At the r2SCAN meta-GGA level, Fe₄Ni₄Rh₅ (I4/m) shows a field gradient Vzz (Fe) of -2.29 ×10²¹ V/m², a field gradient's asymmetry (Fe) of 0.48, a field gradient Vzz (Ni) of -1.45 ×10²¹ V/m², a field gradient's asymmetry (Ni) of 0.70, a quadrupole coupling size (Ni) of 5.68 MHz and a highest NQR line (Ni) of 3.07 MHz. According to r2SCAN meta-GGA, Y2(CN2)NBr (Cmmm) has a field gradient Vzz (C) of -4.11 ×10²¹ V/m², a field gradient's asymmetry (C) of 0.02, a field gradient Vzz (Br) of -2.21 ×10²¹ V/m², a field gradient's asymmetry (Br) of 0.62, a quadrupole coupling size (Br) of 16.5 MHz and a highest NQR line (Br) of 8.78 MHz. According to r2SCAN meta-GGA, LaYTeO6 (P-31c) has a field gradient Vzz (Te) of 1.58 ×10²¹ V/m², a field gradient's asymmetry (Te) of 0.00, a field gradient Vzz (O) of 10.7 ×10²¹ V/m², a field gradient's asymmetry (O) of 0.13, a quadrupole coupling size (O) of 6.60 MHz and a highest NQR line (O) of 1.97 MHz. According to r2SCAN meta-GGA, TiPt₅Ga (P4/mmm) has a field gradient Vzz (Ti) of -1.15 ×10²¹ V/m², a field gradient's asymmetry (Ti) of 0.00, a quadrupole coupling size (Ti) of 6.88 MHz, a highest NQR line (Ti) of 1.48 MHz, a field gradient Vzz (Ga) of 0.06 ×10²¹ V/m² and a field gradient's asymmetry (Ga) of 0.00.